At the r²SCAN level, La$_{2}$NiIr$_{4}$As$_{3}$ (space group P$\bar{4}$m2, tetragonal) shows a states at Fermi level with spin-orbit coupling of 0.34 per eV per atom.
According to r2SCAN+U+rVV10, CsAgCoCl4 (space group P21/m) has a magnetic moment of 0.0 μB per atom.
According to r2SCAN+rVV10, C11H10N2O3 (space group P-1) has a volume of 9 Å³ per atom.
At the r²SCAN level, Tl$_{2}$MoO$_{4}$ (thallium molybdate) (space group C2, monoclinic) shows a distance to the next valence band of 0.39 eV.
At the r²SCAN level, Sr$_{4}$Cu$_{3}$In (space group Pmm2, orthorhombic) shows a permittivity at 633 nm (ε1) of -8.2 and a permittivity at 633 nm (ε2) of 8.7.
According to r2SCAN+U+rVV10, MnC2O4·3H2O (space group Pcca) has an energy above hull of 43 meV/atom and a density of 2.05 g/cm³.
According to r²SCAN, BaIrGa2 (space group Cmcm) has an elastic constant (C11) of 139 GPa, an elastic constant (C12) of 29.6 GPa, an elastic constant (C13) of 76.8 GPa, an elastic constant (C22) of 84.4 GPa, an elastic constant (C23) of 42.3 GPa and an elastic constant (C33) of 105 GPa.
At the r2SCAN shifted to the HSE06 gap+SOC level, BaAtF (space group P4/nmm, tetragonal) shows a refractive index at 589 nm (across c) of 2.11 and a refractive index at 589 nm (along c) of 2.08.
At the r²SCAN level, Pd8InGa2 (space group C2/m) shows an electrons per atom (filled shells, Pd 4d) of 9.3, a band centre from the Fermi level (filled shells, Pd 4d) of -2.81 eV, an electrons per atom (filled shells, In 5s) of 1.1, a band centre from the Fermi level (filled shells, In 5s) of -6.30 eV, an electrons per atom (filled shells, In 5p) of 2.0 and a band centre from the Fermi level (filled shells, In 5p) of -3.51 eV.
At the r²SCAN level, Ra$_{2}$Fe$_{2}$OSe$_{2}$F$_{2}$ (space group I4/mmm, tetragonal) shows a volume of 20 Å³ per atom.
According to r2SCAN+rVV10, C$_{24}$H$_{24}$BN (space group I$\bar{4}$2m, tetragonal) has a hole mass (in the ab plane) of 17 m_e and a hole mass (along c) of 11 m_e.
According to r2SCAN+rVV10, Sr12As5N2 (space group C2/m) has a resistivity times mean free path along worst axis of 154 ×10⁻¹⁶ Ω m² and a spin polarisation of current of -2 %.